First-principles data

r2SCAN predicts that Sn4Co4Sr3 in I-43m has a 400–700 nm absorption cross section per volume of a sphere in water in the small-particle limit of 18 μm²/μm³ and a 700–1350 nm absorption cross section per volume of a sphere in water in the small-particle limit of 5.3 μm²/μm³.

r2SCAN+rVV10 gives C16H20O3 in P-1 a mean C Bader volume of 9.4 Å3, a mean H Bader volume of 6.4 Å3 and a mean O Bader volume of 15.4 Å3.

r2SCAN gives Sc4Se3S in Cmmm a Drude plasma energy ħΩ_p of 3.54 eV, an rms band velocity at the Fermi level of 4.31 ×10⁵ m/s, a product of resistivity and mean free path of 18.1 ×10⁻¹⁶ Ω m², an ω_p,min of 2.90 eV, a maximum plasma energy ħω_p of 4.24 eV and a ρλ product along the best axis of 13.7 ×10⁻¹⁶ Ω m².

r2SCAN+U gives CrCaSi2O6 in Pbca an electron effective mass m_e* along the c direction of 6.5 m₀, a m_e* along a of 18 m₀ and an electron effective mass along [010] of 38 m₀.

r2SCAN predicts that Pd4InAl3 in R-3m has an unscreened Drude plasma frequency ħω_p of 7.63 eV, a minimum unscreened plasma energy over polarizations of 7.30 eV, an energy of the lowest plasmon mode of 2.26 eV, a width of the transparent region above the plasmon frequency of 0.00 eV, a plasmonic figure of merit −ε′/ε″ at 633 nm of 3.7 and a solar absorptance at zero transmittance of 27 %.

r2SCAN+U+rVV10 predicts that CrScCl6 in C2 has a spin splitting between the valence band edges of 0.29 eV and a spin splitting between the conduction band edges of 0.82 eV.

r2SCAN gives PdScGe in P-62m an ε″ (interband, 3 eV) of 12 and an ε″ (interband, 5 eV) of 8.5.

r2SCAN+rVV10 gives PbRb2HBr5 in Cmc2_1 a lead electric field gradient (V_zz) of -16.3 ×10²¹ V/m², a η of the EFG at Pb of 0.43, a hydrogen electric field gradient (V_zz) of 1.73 ×10²¹ V/m², a η of the EFG at H of 0.03, a magnitude of the H quadrupole coupling constant of 0.119 MHz and a highest zero-field quadrupole resonance frequency of the H nuclei of 0.090 MHz.